Task: estimate the DFT-r2SCAN result for Y3Pt4Al2 (C2/m).
Answer: Pt–Al nearest-neighbor distance 2.52 Å and Y–Pt nearest-neighbor distance 2.82 Å

Q: What does DFT-HSE06 give for O₆Ra₂TiU (I4/mmm, No. 139)?
A: The highest U on-site moment magnitude within atom-centered spheres is 0.88 μB and the highest Ti on-site moment magnitude within atom-centered spheres is 0.68 μB.

Task: estimate the r2SCAN+rVV10 result for Cl₄Th (I4₁/a, No. 88).
Answer: computed lowest direct energy gap with spin–orbit effects 4.11 eV

Task: estimate the DFT-r2SCAN result for Ca₂CuF₆ (P4₂/mnm, No. 136).
Answer: crystal density 3.36 g/cm^3